- AlCl3F adsorbed on the Al-terminated Al3Ti(110) surface: r2SCAN+rVV10//rev-vdW-DF2 (remark: the same calculation in rev-vdW-DF2 missed its lab check; some starts fell apart, so it may be short-lived) energy of formation from Al(s), HCl(g), HF(g) and H2(g) -6.84 eV
- cubic Laves phase Al2La (#227), averaged over orientations, single crystal with fully diffuse surfaces: r2SCAN + a Boltzmann size-effect model (remark: not checked against measurements; its bulk resistivity comes from a calculation that missed its lab check) resistivity of a 5 nm wide square wire at 295 K 84.5 μΩ·cm, resistivity of a 10 nm wide square wire at 295 K 67.5 μΩ·cm, resistivity of a 20 nm wide square wire at 295 K 59.1 μΩ·cm, resistivity of a 50 nm wide square wire at 295 K 54.4 μΩ·cm
- In0.5Ga0.5P(001) 2×2 surface under H coverage, reaction H(g) + H* → H2(g) (abstraction by a radical) at a surface P atom, one H on each dimer, 1.28 nm² cell: RPBE//r2SCAN+rVV10 (remark: not checked against measurements; one random arrangement of the alloy) reaction energy after desorption of the gaseous product, relative to the separated reactants -1.40 eV
- gas-phase reaction InMe2(OiPr) + NH3 → InMe2(NH2) + iPrOH: transition-state theory on ωB97M-V//PBE0-D3(BJ) (remark: not checked against measurements; the saddle lies below the separated products; the reactants first form a complex; the barrier from the reactants' complex may be much higher) decadic logarithm of the rate per molecule (s⁻¹) at T = 200 °C with 100 Pa of the co-reactant 5.0, decadic logarithm of the rate per molecule (s⁻¹) at T = 300 °C with 100 Pa of the co-reactant 4.4, decadic logarithm of the rate per molecule (s⁻¹) at T = 400 °C with 100 Pa of the co-reactant 4.1
- gaseous Ga(C5Me5)Me, name: methyl(pentamethylcyclopentadienyl)gallium: r2SCAN-D4//ωB97X-D3(BJ) (remark: not checked against measurements) first vertical ionization energy 5.89 eV, adiabatic ionisation energy 4.95 eV, EA_v 0.49 eV, adiabatic electron affinity (AEA) for forming the rearranged anion 1.32 eV, anion VDE (rearranged anion structure) 2.03 eV
- C migration (inward) at RuAl(100) (Al termination), 1.4 C atoms/nm², from its most stable site on the surface to that up to 2.15 Å deep: r2SCAN+rVV10 + harmonic transition-state theory on rescaled rev-vdW-DF2 geometries and vibrations (remark: not checked against measurements) log₁₀[k(200 °C)/s⁻¹] -6.3, log₁₀[k(300 °C)/s⁻¹] -2.9, log₁₀[k(400 °C)/s⁻¹] -0.6
- Si(100)-(2×1), with one F on each dimer atom, C atom (in C7H5CoO2; bonded to O and Co) of reacted CoCp(CO)2 (inserted into a surface Si-Si bond), coverage 0.85 per nm²: PBEsol ΔSCF on r2SCAN+rVV10 geometries (remark: not checked against measurements; other products may be lower; less sure, as electrons probably drifted into a level that the hole pulls down) core-level C 1s binding-energy shift (relative to C bonded to O and Co in gaseous CoCp(CO)2) -0.61 eV
- the reaction Pt(cod)* → Pt(cyclo[CH2CH2CHCHCH2CHCHCH])* + H* on Si-terminated PtSi(011) (axes b < a < c), cod: 1,5-cyclooctadiene: RPBE//rev-vdW-DF2 (remark: this method puts whole depositions too far uphill) ΔE of reaction with adsorbates at infinite separation -0.06 eV
- niobium subnitride (Nb2N) (#162), Al interstitial defect: optB86b-vdW on r2SCAN geometries (remark: not checked against measurements; it pushes an atom of N off its site) heat of solution of Al from bulk aluminum 4.94 eV
- C (Fd-3m), vacancy of C next to interstitial H, charge -1, spin 1, about C3v symmetry, nucleus: H with 1 C at 1.07 Å, part of the defect, 1.95 Å from the atom with the most spin: HSE06 hybrid DFT isotropic ¹H HFCC a_iso 0.90 MHz, ¹H anisotropic hyperfine constant b (A∥ = a + 2b) -0.68 MHz, atomic spin population (Voronoi partitioning) 0.093 electrons, N_p↑ − N_p↓ in the atom's PAW sphere 0.002 electrons
- 3C-SiC (F-43m), interstitial Si, 3C polytype, charge +1, spin 1/2, about Cs symmetry, nucleus: Si with 3 C at 1.75 to 1.95 Å and 4 Si at 2.14 to 2.48 Å, part of the defect and with the most spin: PBEsol on HSE06 geometries (remark: this charge is never the stable one; the state is in doubt; the isotropic part lacks core polarization) A_iso(²⁹Si) -441 MHz, ²⁹Si anisotropic hyperfine parameter b (with A∥ = a + 2b) -38.9 MHz
- amorphous oxide of In and Ga in the atomic ratio 2:1, In atom (bonded to 6 O; to 5 O without the defect; 2.73 Å from the defect) at interstitial H (charge +1; as a hydroxyl; nearest metals Ga at 2.4 Å, In at 2.7 Å, Ga at 2.8 Å, Ga at 3.0 Å and In at 3.2 Å): LAK on r2SCAN geometries (remark: such values missed their lab check, which had only other elements; a learned potential made the glass; the sign means little, as η is near 1) nuclear quadrupole interaction constant C_Q(¹¹⁵In) -257 MHz
- CF3CHO(ads) on Ir(211): detailed balance with unit sticking on RPBE//rev-vdW-DF2 (remark: the same calculation in rev-vdW-DF2 missed its lab check on binding energies) log10 of the rate constant for desorption in s⁻¹ at 200 °C 7.7, log10 of the rate constant for desorption in s⁻¹ at 300 °C 9.5, log10 of the rate constant for desorption in s⁻¹ at 400 °C 10.7
- bixbyite diindium trioxide, B interstitial defect, charge +3, no free-carrier scattering: PBEsol (partly with r2SCAN force constants) + T-matrix and Boltzmann transport (remark: the same calculation in r2SCAN missed its lab check on dopants that give free carriers; the defect's scattering is probably a little low) κ_ph (T = 300 K, n_def = 1 × 10¹⁷ cm⁻³) 12.8 W/m·K, phononic thermal conductivity at 300 K with 1 × 10¹⁸ defects per cubic centimeter 12.7 W/m·K, lattice thermal conductivity (LTC) with 1 × 10^19 defects/cm^3 at T = 300 K 12.1 W/m·K, lattice thermal conductivity at 300 K for a defect concentration of 1 × 10²⁰ cm⁻³ 9.21 W/m·K
- free-standing (112)-oriented anatase TiO2 film (I41/amd, 2 cation layers thick), bare: LDA on r2SCAN+rVV10 geometries (remark: not checked against measurements; these methods wrongly put other TiO2 phases below rutile) total energy of the uncleaved crystal relative to that of bulk rutile (space group P42/mnm) -35.8 meV per cation
- wurtzite BeO (P63mc), Ta on Be's site: r2SCAN meta-GGA (remark: the spin is unsure) number of unpaired electrons in the +3 charge state 0.0, number of unpaired electrons in the +2 charge state 1, number of unpaired electrons in the +1 charge state 2, number of unpaired electrons in the -1 charge state 0.0, number of unpaired electrons in the -3 charge state 0.0, number of unpaired electrons in the -4 charge state 1
- CaTiO3 (perovskite), (111) film at +2% biaxial strain, space group Pc, pseudocubic axes a ≤ b ≤ c, single domain at 0 K and fixed strain: r2SCAN+rVV10 with PBEsol's Born charges and ε∞ (remark: this method missed its lab check; seems to include a switch that may be irreversible; the cell is polar, so this may be a frozen ferroelectric's response; r2SCAN+rVV10 missed a lab check of how strain shifts anatase's soft mode; r2SCAN+rVV10 overestimates undoped CaTiO3's permittivity) induced out-of-plane polarisation at a field of 1 MV/cm, in the softer sense 24.89 μC/cm2, out-of-plane energy storage density at 1 MV/cm (softer polarity) 11.09 J/cm³
- isolated B⁰–Br⁰ atom pair, lowest electronic state found, classical scattering by the repulsive part of the potential, by centre-of-mass energy: scalar-relativistic PBE0 (remark: not checked against measurements) momentum-transfer cross section at 100 eV 2.36 Å², momentum-transfer cross section at 300 eV 1.25 Å², momentum-transfer cross section at 1000 eV 0.551 Å², momentum-transfer cross section at 3000 eV 0.221 Å²
- aqueous cleavage of the B-O bond of B(OH)2-OH by H2O2 (keeping its O-O bond), 3 further explicit waters, etchant at 1 mol/L, associative path: ωB97M-V/SMD//B3LYP-D4 (remark: this method missed its lab check) ΔG‡(25 °C, largest rise from reactants or any earlier minimum) 62.0 kJ/mol, log10 k (Eyring, per bond, k in s⁻¹, 25 °C, 1 M etchant) 1.9, base-10 logarithm of the second-order rate constant per bond in L/(mol·s) from the Eyring equation at 25 °C and infinite dilution 1.9
- moly disilicide (MoSi2) (#139), freestanding 0.78 nm (001) film, 6 atomic layers, both faces Si-terminated and cut 1.29 Å above the next Mo layer, with 9.7 H atoms/nm² adsorbed in an ordered layer on the top face, 300 K, current along [010]: RPBE on rescaled r2SCAN geometries (remark: not checked against measurements) ballistic Landauer conductance per unit width at μ − E_F = -0.2 eV 4.77 G₀/nm, ballistic Landauer conductance per unit width at μ − E_F = -0.1 eV 5.33 G₀/nm, ballistic Landauer conductance per unit width at μ − E_F = +0.1 eV 7.18 G₀/nm, ballistic Landauer conductance per unit width at μ − E_F = +0.2 eV 6.03 G₀/nm
- W (Pm-3n), neutral W vacancy: optB86b-vdW on r2SCAN geometries (remark: not checked against measurements) defect formation energy, ΔE_f 3.61 eV
- OH-terminated α-cristobalite SiO2(101), 4.9 single SiOH/nm², reaction O-Hf(NEt2)3* + H2O → O-Hf(NEt2)2(OH)* + HNEt2 (co-reactant's ligand exchange; following O-H* + Hf(NEt2)4 → O-Hf(NEt2)3* + HNEt2; the grafted Hf is bonded to one O and one OH of the surface), 1.63 nm² cell: HSE06-D3(BJ)//r2SCAN+rVV10 (remark: not checked against measurements) adsorption energy before reaction (negative if bound) -0.81 eV, reaction energy after desorption of the gaseous product, relative to the separated reactants -0.18 eV, energy of the separated products relative to the separated reactants, at the best site found -0.57 eV, reaction energy ΔE, separated reactants → adsorbed products (before desorption) -0.82 eV, energy required to desorb the gaseous product 0.64 eV
- CH3C* → CH2C* + H* on Ru/Si-terminated RuSi(110) with the CsCl structure: rev-vdW-DF2 (remark: not checked against measurements) ΔE of reaction with adsorbates at infinite separation 0.04 eV
- amorphous In-Ga-Zn oxide (In:Ga:Zn = 1:1:2), O atom (bonded to 1 In and 3 Zn; 3.35 Å from the defect) at an O vacancy holding two H (charge 0; as two H on metals; the missing O was bonded to 1 In, 1 Ga and 2 Zn; nearest metals In at 1.9 Å, Zn at 2.4 Å, Zn at 2.4 Å, Ga at 2.7 Å and Zn at 3.4 Å): LAK on r2SCAN geometries (remark: such values missed their lab check; a learned potential made the glass; includes a lasting rearrangement of the glass) C_Q (e²qQ/h) of ¹⁷O -3.18 MHz
- otherwise uncovered silicon (001) surface with 2×1 periodicity, reaction Cl* + H* → HCl(g) (recombinative desorption) at the two atoms of one dimer (Ge-Cl and Ge-H), 2.36 nm² cell: r2SCAN+rVV10 (remark: not checked against measurements) reaction energy including product desorption 1.98 eV, surface reaction energy excluding product desorption 1.62 eV, energy required to desorb the gaseous product 0.36 eV
- monolayer of PtSe2 stacked on an identically oriented SnS2 monolayer in the AbC AbC arrangement, sites lettered from the bottom, anions in capitals, strained to a common lattice: rev-vdW-DF2 (remark: not checked against measurements; sensitive to the choice of valence shells) distance from the top atomic plane of the lower layer to the bottom atomic plane of the upper layer 2.798 angstrom
- beta-Ga2O3 (C2/m), Al on Ga's site next to interstitial O, in its lowest form at each charge: r2SCAN meta-GGA (remark: the supercell may bias an open shell's anisotropy; not checked against measurements) sensitivity of the defect formation energy to biaxial tensile strain in the (001) plane, charge state +1, electron chemical potential at the VBM -89 meV/%, strain derivative of the defect formation energy under uniaxial tension along [100], charge state +1, Fermi level at the VBM -2 meV/%
- H_i near the amorphous SiO2/amorphous InGaZnO4 interface, model 2, 4.0 Å into the amorphous SiO2 from interface 2, bonded to 1 O at charge +1, bonded to 1 Si at charge -1: HISS (remark: one site in one model; shallow levels aren't counted; its depth differs with its charge) q for E_VBM ≤ E_F ≤ E_CBM in a-InGaZnO4 1 e
- H interstitial in 5:1:6 (In:Ga:Zn) amorphous In-Ga-Zn oxide, 162-atom sample no. 5: r2SCAN + transition-state theory (remark: a learned potential made the glass; the activation energy is too high, to judge by measurements) log10(D [cm²/s]) (q = +1, T = 100 °C) -15.9, log10(D [cm²/s]) (q = +1, T = 200 °C) -12.9, log10(D [cm²/s]) (q = +1, T = 300 °C) -10.9, log10(D [cm²/s]) (q = +1, T = 400 °C) -9.5
- Ru(0001) surface with a monolayer of hydrogen adsorbed at fcc hollow sites, surface Ru atom (bonded to 2 H and 9 Ru; 0.1 Å below the adsorbate-free surface's top heavy atom) beside reacted NH (turned into NH2 (with H from the slab, on Ru)), coverage 0.99 per nm²: r2SCAN on r2SCAN+rVV10 geometries (remark: other products may be lower) Ru Bader charge (ground state) 0.15 e, Bader atomic charge q(Ru) in the core-hole final state, hole charge counted -0.16 e
- gas-phase reaction Si(OH)(OtBu)3 + HF → SiF(OH)(OtBu)2 + tBuOH: ωB97M-V//PBE0-D3(BJ) (remark: not checked against measurements; the barrier from the reactants' complex may be much higher) one-step enthalpic barrier at 298 K, measured from the isolated reactants 48.7 kJ/mol, one-step Gibbs free energy barrier at 298 K and 1 bar relative to the separated reactants 98 kJ/mol, one-step Gibbs free energy barrier at 500 K and 1 bar relative to the separated reactants 132 kJ/mol, one-step Gibbs free energy barrier at 700 K and 1 bar relative to the separated reactants 166 kJ/mol
- gas-phase reaction CH3CH2CCH → CH2CCH + CH3: a collision-limit estimate on r2SCAN-D4//PBE0-D3(BJ) with Lindemann falloff (remark: not checked against measurements) log₁₀ k_ub (s⁻¹), upper bound at T = 300 °C and p(N2) = 100 Pa -7.7